Computed values

r2SCAN meta-GGA predicts that FePd₆Au in P4/mmm has a computed band gap with spin-orbit coupling of 0.00 eV. r2SCAN meta-GGA gives Sr₂Pt₆SnSi in C2/m a computed band gap with spin-orbit coupling of 0.00 eV. r2SCAN meta-GGA predicts that Y₇Ru₂Bi₂ in Imm2 has a computed band gap with spin-orbit coupling of 0.00 eV. r2SCAN meta-GGA gives La₂Au₃SnGe₄ in P4̄m2 a computed band gap with spin-orbit coupling of 0.00 eV. r2SCAN meta-GGA gives Co₄PdPt₄ in I4/mmm a computed band gap with spin-orbit coupling of 0.00 eV. r2SCAN meta-GGA predicts that Ca₈Ag₂Bi in C2/m has a computed band gap with spin-orbit coupling of 0.00 eV. r2SCAN meta-GGA gives Pd₆Te in R3̄m a computed band gap with spin-orbit coupling of 0.00 eV. r2SCAN meta-GGA gives Ca₂Pt₄ZnSb₃ in P4̄m2 a computed band gap with spin-orbit coupling of 0.00 eV. r2SCAN meta-GGA predicts that WNi₂Zn in P4/mmm has a computed band gap with spin-orbit coupling of 0.00 eV. r2SCAN meta-GGA predicts that Ba₄Pd₂Au in I4̄2d has a computed band gap with spin-orbit coupling of 0.00 eV. r2SCAN meta-GGA predicts that Y2Pt4ZnSi3 in P-4m2 has a computed band gap with spin-orbit coupling of 0.00 eV. r2SCAN meta-GGA gives Zr3TiSb2As2 in P3m1 a computed band gap with spin-orbit coupling of 0.00 eV.